{"compound": "Ta₂C(0001)/TiC(100)", "method": "r2SCAN+rVV10", "separation work [J/m^2]": 4.44, "shortest distance across the interface [angstrom]": 2.22, "contact potential difference Φ(film) − Φ(substrate) [eV]": 0.457}
{"compound": "CsH(110)/ZnAl₂O₄(110) interface", "method": "r2SCAN+rVV10 with HSE06 band edges", "barrier height for holes going from the film to the substrate [eV]": 2.84, "barrier height for electrons going from the substrate to the film [eV]": 0.0180}
{"compound": "ZnSe(110)/AgCoO₂(101̄0) interface", "method": "r2SCAN+rVV10 with HSE06 band edges", "barrier height for holes going from the film to the substrate [eV]": 0.443, "barrier height for electrons going from the substrate to the film [eV]": -0.0108}
{"compound": "HfNbAg", "space_group": "P4/nmm, tetragonal", "method": "DFT (r2SCAN)", "average volume per atom [Å³/atom]": 18.8}
{"compound": "Pmc21 ScAlN2(110) [wurtzite (10-10)] on P4/nmm LaSF(101), fit 3", "method": "r2SCAN+rVV10", "separation work [J/m^2]": 1.16, "shortest distance across the interface [angstrom]": 1.88, "interface dipole [eV]": -0.780}
{"compound": "film of rock-salt NbN(100) on NdOCl(001)", "method": "r2SCAN+rVV10 with HSE06 band edges", "remark": "this method failed a lab check: a barrier's change between two metals on one substrate; 4f levels left out", "Schottky barrier to the conduction band [eV]": 0.883, "Schottky barrier to the valence band [eV]": 5.06}
{"compound": "Fm-3m Ir(111) on P21/c BaO2H2(10-1)", "method": "r2SCAN+rVV10 with HSE06 band edges", "remark": "this method failed a lab check: a barrier's change between two metals on one substrate", "Schottky barrier to the conduction band [eV]": 3.30, "Schottky barrier to the valence band [eV]": 3.18}
{"compound": "Pb(110)/KZnF₃(110)", "method": "r2SCAN+rVV10", "shortest distance across the interface [angstrom]": 2.60, "interface dipole [eV]": -0.118}
{"compound": "NiSi(001)/BaSe₃(001)", "method": "r2SCAN+rVV10", "remark": "this method failed a lab check: work of separation", "separation work [J/m^2]": 1.55}
{"compound": "P-4m2 AlInAs2(100) [zincblende (110)] on P4/nmm BiOI(001)", "method": "r2SCAN+rVV10", "separation work [J/m^2]": 0.245, "shortest distance across the interface [angstrom]": 3.67, "interface dipole [eV]": 0.306}
{"compound": "Ca₄Sb₂O(001)/Ge(111) interface", "method": "r2SCAN+rVV10 with HSE06 band edges", "barrier height for holes going from the film to the substrate [eV]": -1.11, "barrier height for electrons going from the substrate to the film [eV]": -0.415}
{"compound": "TiAl₃(112)/GaP(110)", "method": "r2SCAN+rVV10", "shortest distance across the interface [angstrom]": 2.42, "interface dipole [eV]": -0.465}
{"compound": "hexagonal MoS₂(0001)/Cu₃NbS₄(110) interface", "method": "r2SCAN+rVV10 with HSE06 band edges", "barrier height for holes going from the film to the substrate [eV]": -0.323, "barrier height for electrons going from the substrate to the film [eV]": -1.46}
{"compound": "Mg₃P₂(110)/BaTe₂(112) interface", "method": "r2SCAN+rVV10 with HSE06 band edges", "barrier height for holes going from the film to the substrate [eV]": -0.957, "barrier height for electrons going from the substrate to the film [eV]": 0.194}
{"compound": "NbAu₂(101̄0)/CuAl₂(110)", "method": "r2SCAN+rVV10", "separation work [J/m^2]": 3.48, "shortest distance across the interface [angstrom]": 2.62, "contact potential difference Φ(film) − Φ(substrate) [eV]": -0.490}
{"compound": "1L-ZrNCl/Co(0001) interface", "method": "r2SCAN+rVV10", "unrelaxed work of separation W_sep [J/m^2]": 0.338, "interlayer spacing at the contact [angstrom]": 3.29, "WF of the contact [eV]": 5.22, "shift of the vacuum level caused by the 2D overlayer [eV]": -0.428}
{"compound": "I4/mmm Bi2O2Se(101) on I-42d MgGeP2(001)", "method": "r2SCAN+rVV10", "separation work [J/m^2]": 0.908, "shortest distance across the interface [angstrom]": 1.67, "interface dipole [eV]": -1.17}
{"compound": "MoSe₂(0001)/rhombohedral Al₂O₃(0001)", "method": "r2SCAN+rVV10", "separation work [J/m^2]": 0.477, "shortest distance across the interface [angstrom]": 2.80, "interface dipole [eV]": -0.379}
{"compound": "TiC(100)/Li(100)", "method": "r2SCAN+rVV10", "separation work [J/m^2]": 1.68, "shortest distance across the interface [angstrom]": 2.03, "contact potential difference Φ(film) − Φ(substrate) [eV]": 1.57}
{"compound": "film of NiAl(110) on Cu₂HgSiS₄(010)", "method": "r2SCAN+rVV10 with HSE06 band edges", "remark": "this method failed a lab check: a barrier's change between two metals on one substrate", "Schottky barrier to the conduction band [eV]": 0.521, "Schottky barrier to the valence band [eV]": 1.12}
{"compound": "film of PtSe₂(0001) on rhombohedral Al₂O₃(0001)", "method": "r2SCAN+rVV10 with HSE06 band edges", "remark": "this method failed a lab check: a barrier's change between two metals on one substrate", "Schottky barrier to the conduction band [eV]": 5.99, "Schottky barrier to the valence band [eV]": 2.21}
{"compound": "hexagonal La(0001)/La₂SiO₅(010), lattice match 2", "method": "r2SCAN+rVV10", "remark": "this method failed a lab check: work of separation", "separation work [J/m^2]": 1.20}
{"compound": "CdCl₂/SnSb₂Te₄ vdW heterojunction", "method": "HSE06 with r2SCAN's spin-orbit shift", "calculated band gap of the bottom layer [eV]": 0.585, "calculated band gap of the top layer [eV]": 5.39}
{"compound": "Sb₂S₃(101)/YSF(101̄0) interface", "method": "r2SCAN+rVV10 with HSE06 band edges", "barrier height for holes going from the film to the substrate [eV]": 0.820, "barrier height for electrons going from the substrate to the film [eV]": -0.929}